DFT results

DFT-r2SCAN predicts that Ge9Si in R3m has a hole mass (harmonic mean over directions) of 0.071 m_e. DFT-HSE06 predicts that SnCdK2S4 in C2 has a theoretical smallest direct gap of 2.964 eV. DFT-PBEsol gives TaNbRh4Al6 in I4/mmm a density of states within about 0.4 eV of the Fermi level of 0.369 states/eV per atom, a shear modulus (Hill average) of 96.18 GPa, a Young's modulus (Hill average) of 246.7 GPa, a highest zone-centre vibration of the computed cell of 399.1 cm⁻¹, an energy of mixing from NbRh2Al3 and TaRh2Al3 in the P4/mmm structure of 1.760 meV/atom and a Poisson's ratio (Hill average) of 0.282. DFT-r2SCAN gives ZnCo3 in P-6m2 a lowest optical phonon at the zone centre (negative if imaginary) of 84.93 cm⁻¹.